Within HSE06, vacant O site near the boundary between SiO$_{2}$ and GaN(1-100) (site in the amorphous SiO$_{2}$ film, 2.2 Å off interface 2, CN = 2 (Si)) (remark: one site in one model; a metastable level; this method missed its lab check) is found to have a thermodynamic charge-state transition energy (+1/0) measured from the valence band top of amorphous SiO$_{2}$ of 2.14 eV and a thermodynamic transition level (+1/0), energy below the conduction band minimum of amorphous SiO$_{2}$ of 5.34 eV.
interstitial Hf near the interface of monoclinic HfO2(001) on amorphous SiO2 (1.1 Å into the amorphous SiO2 from interface 2, bonded to 5 O at charge +4, bonded to 6 O at charge -2) was studied in HSE06 (remark: one site in one model; a metastable level; includes a wider rearrangement of the stack; the defect moves or rebonds away from this site; this method missed its lab check), where its thermodynamic charge-state transition energy (+2/+1) measured from the valence band top of amorphous SiO$_{2}$ equals 5.23 eV, its thermodynamic transition level (+2/+1), energy below the conduction band minimum of amorphous SiO$_{2}$ equals 2.25 eV, its CTL (+1/0) relative to the m-HfO$_{2}$ VBM equals 3.64 eV, its depth of the (+1/0) transition level below the m-HfO$_{2}$ conduction-band edge equals 2.05 eV, its thermodynamic charge-state transition energy (+1/0) measured from the valence band top of amorphous SiO$_{2}$ equals 4.25 eV and its thermodynamic transition level (+1/0), energy below the conduction band minimum of amorphous SiO$_{2}$ equals 3.23 eV.
a Si vacancy near the interface of SiO2 on Si0.75Ge0.25(001) strained to Si (8.9 Å into the Si0.75Ge0.25 from interface 2, at a site bonded to 1 Ge + 3 Si) was studied in HSE06 (remark: one site in one model; one charge is only metastable; not converged with the cell's size; this method missed its lab check), where its thermodynamic charge-state transition energy (+1/0) measured from the valence band top of amorphous SiO$_{2}$ equals 4.31 eV and its thermodynamic transition level (+1/0), energy below the conduction band minimum of amorphous SiO$_{2}$ equals 3.16 eV.
V_O near the a-Al$_{2}$O$_{3}$/a-SiO$_{2}$ interface (site in the amorphous SiO$_{2}$ film, 5.9 Å off interface 1, CN = 2 (Si)) was studied in HSE06 (remark: one site in one model; not converged with the cell's size; this method missed its lab check), where its thermodynamic charge-state transition energy (+1/0) measured from the valence band top of amorphous SiO$_{2}$ equals 2.96 eV and its thermodynamic transition level (+1/0), energy below the conduction band minimum of amorphous SiO$_{2}$ equals 4.51 eV.
Within HSE06, interstitial H near the interface of SiO$_{2}$ on the polar faces of 4H-SiC (4.1 Å into the amorphous SiO2 from interface 2, the C face, (000-1), of 4H-SiC against SiO2, bonded to 1 O at charge +1, bonded to 1 Si at charge -1) (remark: one site in one model; a metastable level; this method missed its lab check) is found to have a thermodynamic charge-state transition energy (0/-1) measured from the valence band top of amorphous SiO$_{2}$ of 4.36 eV and a thermodynamic transition level (0/-1), energy below the conduction band minimum of amorphous SiO$_{2}$ of 3.11 eV.
a Si monovacancy near the interface between SiO$_{2}$ and Si(110) (depth 6.7 Å in Si (interface 1), site coordinated by 4 Si) was studied in HSE06 (remark: one site in one model; this method missed its lab check), where its thermodynamic charge-state transition energy (0/-1) measured from the valence band top of amorphous SiO$_{2}$ equals 4.22 eV and its thermodynamic transition level (0/-1), energy below the conduction band minimum of amorphous SiO$_{2}$ equals 3.25 eV.